Calculated properties

compound & case & method & remark & result \\
\hline
amorphous oxide of In and Zn in the atomic ratio 2:1 & O atom (bonded to 4 In; 3.18 Å from the defect) at an O vacancy holding one H (charge +1; as H on metal; the missing O was bonded to 3 In; nearest metals In at 2.1 Å, In at 2.2 Å, In at 2.5 Å, Zn at 3.1 Å and Zn at 3.1 Å) & LAK on r2SCAN geometries & such values missed their lab check; a learned potential made the glass & ¹⁷O quadrupole coupling constant (C_Q) 3.15 MHz \\
Ni(tmeda) adsorbed on Ni/Si-terminated NiSi(010) (axes b < a < c) & tmeda: tetramethylethylenediamine & RPBE//rev-vdW-DF2 & the same calculation in rev-vdW-DF2 missed its lab check & formation energy relative to Ni(s), CH$_4$(g), NH$_3$(g) and H$_2$(g) 6.68 eV \\